Calculated properties

θ-Al2O3 in C2/m, -2% biaxial strain in the (001) plane; r2SCAN; strain energy E_s 10.02 meV per atom; ⟨σ_∥⟩ (tension positive) -8.497 GPa
MnSiO3 in R-3, (0001)-plane biaxial strain: +0.8%; MACE-MPA-0 (machine-learned potential); strain energy E_s 1.748 meV per atom; ⟨σ_∥⟩ (tension positive) 3.497 GPa